LDA run on Zr3S4Se2 (#156) finished: theoretical electronic band gap = 0.5 eV